DFT results

[r2SCAN] Zr3O (space group P-31m), (0001) surface: specific surface energy = 1.44 J/m^2
[r2SCAN+rVV10] (303̄1) hexagonal LaCuAl surface (space group P6̄2m): specific surface energy = 1.34 J/m^2
[r2SCAN] (110) cubic Ti₂Co₃RhSn₂ surface (space group Pn3̄m): specific surface energy = 1.84 J/m^2
[r2SCAN] Sc6SbO12 (space group R-3), (21-34) surface: specific surface energy = 1.04 J/m^2
[r2SCAN] TiO2 (space group P42/n), (001) surface: specific surface energy = 0.75 J/m^2; vs experimental value: TiO2 (rutile, P42/mnm): mean surface energy = 2.2 J/m² (calorimetry)
[r2SCAN] (110) cubic CoPdCu₆ surface (space group Fm3̄m): specific surface energy = 1.94 J/m^2
[r2SCAN] (210) tetragonal Ba₈Ta₉O₂₇ surface (space group P4/mmm): specific surface energy = 1.23 J/m^2
[r2SCAN] (100) cubic Ti₃Mn₂FeN surface (space group F4̄3m): specific surface energy = 2.67 J/m^2
[r2SCAN] (201) cubic PdBe surface (space group P2₁3): specific surface energy = 1.69 J/m^2
[r2SCAN] (203̄) monoclinic Y₆Fe₃Ni surface (space group Cm): specific surface energy = 0.93 J/m^2
[r2SCAN+U] (111) cubic CuFe₃O₆ surface (space group Ia3̄) (remark: may be polar): specific surface energy = 0.99 J/m^2
[r2SCAN+rVV10] (001) tetragonal Cs₂MnVSe₄ surface (space group P4₂22): specific surface energy = 0.35 J/m^2
[r2SCAN] (0001) D019 WCo₃ surface: specific surface energy = 2.81 J/m^2
[r2SCAN+rVV10] (011̄5) rhombohedral Pb₂Sb₂Te₃ surface (space group R3̄m): specific surface energy = 0.27 J/m^2
[r2SCAN] (221) cubic Nb₆BiSb surface (space group Pm3̄): specific surface energy = 1.97 J/m^2
[r2SCAN+rVV10] (001) anti-K2NiF4-type Ca₄Sb₂O surface: specific surface energy = 0.57 J/m^2